compound, space group, case, functional, remark, result
Br atom loss from the rearranged gas-phase CBr2I2⁺ ion to give CBrI2⁺, -, -, ωB97M-V//ωB97X-D3(BJ), not checked against measurements, 0 K dissociation energy 0.62 eV
"InGaZnO4 (amorphous, bare surface)", -, "C atom (in C6H15O3Si; bonded to 3 H and C; one of 3 alike) of reacted Si(OEt)4 (split into C6H15O3Si (on O and Zn) and C2H5O (on Zn)), coverage = 0.86/nm2", PBEsol ΔSCF on r²SCAN+rVV10 geometries, "its lab check passed, but had no case like this; one small patch, and a learned potential made the glass; other products may be lower", "C 1s binding energy (referenced to the vacuum level of the adsorbate-free surface, calibrated to one measured line) 290.37 eV"
CuAu-ordered GaAlAs2, P-4m2, "Gd on Ga's site, an ordered alloy, with the pure elements as reservoirs", rev-vdW-DF2 with HSE06 band edges, the guest's 4f shell is frozen; not checked against measurements, formation energy for E_F in the middle of the band gap -0.10 eV; equilibrium charge state for a mid-gap Fermi level 0.00 e
the aqueous cleavage of the B-O bond of B(OH)F-OSi(OH)3 (a cluster model of borosilicate glass) by F⁻, -, "3 further explicit waters, etchant at 1 mol/L, an alternative to the lowest path found, associative path", ωB97M-V/SMD//B3LYP-D4, this method missed its lab check, "effective activation Gibbs energy at 25 °C (maximum rise above the lowest preceding minimum, reactants included) 101.8 kJ/mol"
an isolated pair of neutral Te and Tl atoms, -, "lowest electronic state found, spin-unrestricted", scalar-relativistic PBE0, unlike r2SCAN's, net unpaired electron count at an internuclear distance of 0.6 Å 3
reaction Ti(C6H6)2* → Ti(cyclo[CCHCHCHCHCH])(C6H6)* + H* on Al-terminated Al3Ti(110), -, -, harmonic transition-state theory on r²SCAN+rVV10//rev-vdW-DF2, "the same calculation in rev-vdW-DF2 missed its lab check on barriers; may include the slab's own magnetism; the barrier may be too low, as DFT didn't follow the whole path", "log10 of the forward rate coefficient in s⁻¹ at 200 °C 6.5; log10 of the forward rate coefficient in s⁻¹ at 300 °C 7.5; log10 of the forward rate coefficient in s⁻¹ at 400 °C 8.2; log10 of the reverse rate constant in s⁻¹ at 300 °C, per site at unit coverages 2.6; base-10 logarithm of the reactive sticking coefficient at 300 °C -3.0"
clean (100)-oriented TiN surface, -, "reaction BuSH → SH* + C4H9* (BuSH = butanethiol), in-plane cell area 1.16 nm², pressure of the gas 10 Pa", transition-state theory on optB88-vdW//r²SCAN+rVV10, r2SCAN+rVV10 missed its lab check on sticking probabilities; with estimated vibrations, "common logarithm of the forward reaction rate coefficient (per second, from the adsorbed state) at 250 °C 4.6"
"Si3N4(0001) (β phase, NH2: 6.0 nm⁻², NH: 6.0 nm⁻²)", -, "C atom (in C5HF6O2, which has no bond to the surface; bonded to H and 2 C) of reacted hexafluoroacetylacetone (enol) (split into C5HF6O2 (with no bond to the surface) and H (on N)), coverage = 0.67/nm2", PBEsol ΔSCF on r²SCAN+rVV10 geometries, "its lab check passed, but had no case like this; other products may be lower", "C 1s binding energy (referenced to the vacuum level of the adsorbate-free surface, calibrated to one measured line) 288.29 eV"
"bare (010) surface of NiSi (space group Pnma, b < a and b < c)", -, "B atom (in BCl2; bonded to 2 Cl, and to 2 Si of the surface) of reacted BCl3 (split into BCl2 (on Ni and Si) and Cl (on Si)), coverage = 0.89/nm2", RPBE ΔSCF on r²SCAN+rVV10 geometries, "not checked against measurements; the thin slab distorts; the surface is metastable, as it has a lower form; other products may be lower", "B 1s binding energy shift relative to B bonded to 3 Cl in gas-phase BCl3, with the work function of the adsorbate-free surface added -5.62 eV"
diamond cubic Si, Fd-3m, "V on Si's site, charge -1, 2 unpaired electrons", HSE06, "from a small supercell, whose images affect the defect strongly", onsite force constant Φ_ii of the vanadium atom along any direction 12.2 eV/Å²
cubic TaC, "Fm-3m, cubic", "nitrogen trapped by the carbon vacancy, nearest neighbors of N: 6 Ta", PBEsol on rescaled r²SCAN geometries, not checked against measurements, "E_b of interstitial N to the vacancy (no ZPE, E_b > 0 for attraction) 5.20 eV; N–vacancy binding energy (relative to interstitial N, positive for attraction, with r2SCAN ZPE correction) 5.26 eV"
(110) face of NiAl with no adsorbed species, -, "recoil ejection of Al from the surface, kick along the outward normal to the Al atom, which has 6 Al-Ni and 4 Al-Al bonds to the surface and is outermost, 0.92 nm² cell at 0 K", r2SCAN, not checked against measurements, vertical dissociation energy for removing a neutral aluminum atom at fixed geometry 6.27 eV